crystal	case	theory	remark	total spin moment in charge state 0 [μB]	d(O–O), shortest bond of the O atom, q = 0 [angstrom]	net atomic charge on the O atom from IAO population analysis, charge state 0 [e]
interstitial-type O defect near the interface of an orthorhombic Hf0.5Zr0.5O2(100) layer on non-crystalline SiO2	1.6 Å into the orthorhombic Hf0.5Zr0.5O2 from interface 2, bonded to 2 Hf + 1 O + 1 Zr at charge +2, bonded to 1 Hf + 2 Zr at charge -2	HSE	one site in one model	0.00	1.430	-0.44